orthorhombic LuNiO3, +2.25% shear strain between [010] and [100] by PBEsol+DMFT -> calculated band gap 0.00 eV
LiAu2Al (Fm-3m, #225), on the lattice of ZrAu2Al by TM -> electronic density of states near the Fermi level (within about 0.2 eV) 0.290 states/eV per atom, mean Fermi velocity ⟨vF⟩ 11.74 10⁵ m/s
Lu2Si2Se7 (C2/m, #12) by BLYP+D3 -> average volume per atom 28.2 Å3/atom
SrNbPS2 (P4/mmm, #123) by MS-PBEl -> calculated band gap 0.00 eV
NdOAt (P4/nmm) by HSE06+D3(BJ) -> calculated band gap 2.98 eV
tetragonal BiFeO3, +1.5% uniaxial strain along [100] by hybrid DFT (HSE06) -> calculated band gap 2.90 eV
BaCu2Bi4 (Cmmm, #65), -1.6% biaxial strain in the (010) plane by rev-vdW-DF2 -> electronic density of states near the Fermi level (within about 0.2 eV) 0.504 states/eV per atom, strain energy 4.163 meV per atom, ⟨σ∥⟩ (tension positive) -1.465 GPa
Ti3GaC (Pm-3m, #221) by hybrid DFT (HSE06) -> calculated band gap 0.00 eV
In3P2As (I4/mmm, #139) by PET-OMat-S (machine-learned potential) -> lowest Γ-point phonon frequency excluding acoustic modes (imaginary reported as negative) 20.63 cm^-1
KCN (R3m), at 5 GPa by TM -> me* 0.77 m_e
Ir8Ge (I4/mmm) by PET-OMat-S (machine-learned potential) (remark: without LO-TO splitting) -> maximum zone-center phonon frequency (no LO-TO splitting) 181 cm^-1
Mg2ZnAl (Amm2) by DFT (PBEsol) -> average volume per atom 18.6 Å3/atom